DFT results

TiZr$_{2}$ (Pnma)
functional: r2SCAN meta-GGA
mean Bader charge (Zr): 0.22 e
mean Bader charge (Ti): -0.44 e

AuCaSb (P6$_{3}$/mmc)
functional: r2SCAN meta-GGA
states at Fermi level with spin-orbit coupling: 0.03 per eV per atom

PdAu2Zn6 (Immm)
functional: r2SCAN meta-GGA
states at the Fermi level per eV per atom of its element (Pd 4d): 0.15
states at the Fermi level per eV per atom of its element (Au 5d): 0.056
states at the Fermi level per eV per atom of its element (Zn 3d): 0.006

AcCoN3 (C2/m)
functional: r2SCAN meta-GGA
formation energy: -0.57 eV per atom

C$_{19}$H$_{14}$NOPS (P$\bar{1}$)
functional: r2SCAN+SOC
r2SCAN gap with the coupling: 3.37 eV

TiNiMg$_{30}$O$_{32}$ (P4/mmm)
functional: r2SCAN+U
net magnetic moment: 0.00 μB per atom

WBe12 (I4/mmm)
functional: r2SCAN meta-GGA
nearest neighbours (Be–Be): 2.10 Å
nearest neighbours (W–Be): 2.52 Å

ZrHf$_{2}$Ce$_{3}$P$_{6}$ (C2/m)
functional: r2SCAN meta-GGA
band centre from the Fermi level (filled shells, P 3p): -3.31 eV